Computed values

compound  space group  case  method  remark  result
AgCu2Ni3Sn2  No. 6  -  GGA-PBEsol  -  average DOS within approximately ±0.4 eV of the Fermi level 0.522 states/eV per atom
Hf3S2SeTe3  No. 8  two-dimensional crystal, layer count 2  rVV10  -  cleavage energy Ecl 0.38 J/m^2
Sn3Ge3Se5Te  P1  neutral Sn vacancy (next to 5 Se and 1 Te), 36-atom cell, from the pure elements  HSE  doubtful: it includes the strain energy of another functional's geometry  formation enthalpy 0.92 eV
FeNiO6Ti2  No. 146  -  HSE  -  largest local magnetic moment (spin contribution) 3.678 μ_B
Ba2RuInO6  Fm-3m  N substituting for O, 1 in 18  GGA-PBEsol  not the ground state; doubtful: the moment doesn't fit the electron count, so bands are partly filled on this k-mesh  calculated energy separation between the highest filled and lowest empty states 0.000 eV
Zn2NBr  Pna21  (100) surface, 6.2 Å film  vdW-DF-cx  -  E_vac − E_VBM 5.69 eV
HfRuSb  No. 216  -  r²SCAN  -  atomic volume 20.7 A^3/atom
ZrMo3C2N2  C2/m  -  r²SCAN  -  a 12.48 Å; b 2.987 Å; c 5.123 Å; crystal density 8.222 g/cm3; mean distance to the closest neighbouring atom 2.190 Å; conventional unit cell angle β 114.2 deg
6R-TaS2  R3m  Ge substituting for Ta (site 2 of 2), 1 in 8  TM  -  average DOS within approximately ±0.4 eV of the Fermi level 0.414 states/eV per atom
CaNiPN  P4/nmm  (100) surface, 7.2 Å film  r2SCAN+rVV10  -  specific surface energy 1.62 J/m^2
In2LuOSc2Y  No. 63  -  vdW-DF-C09  doubtful: it includes the strain energy of another functional's geometry  enthalpy of mixing ΔH_mix from the I4/mmm end members Y2Sc2In2O and Lu2Sc2In2O 1.459 meV atom⁻¹
Al4PdY5  No. 123  point defect V_{Y}^0 (site 1 of 3), 40-atom host supercell  HISS  -  average DOS within approximately ±0.4 eV of the Fermi level 0.410 states/eV per atom
PbSnTi4  No. 38  -  LDA  -  average DOS within approximately ±0.4 eV of the Fermi level 1.033 states/eV per atom
Cs4O4Pt  No. 87  -  GGA-PBEsol  -  minimum optical phonon frequency ω_min at the Γ point (imaginary modes negative) 58.32 cm^-1
AsBi3La4O4Ti2Zn2  No. 42  -  GGA-PBEsol  -  calculated E_gap 0.00 eV
FeCo2  P4/mmm  neutral Co-on-Fe antisite, 24-atom cell, Fe-rich  GGA-PBEsol  -  formation enthalpy 0.25 eV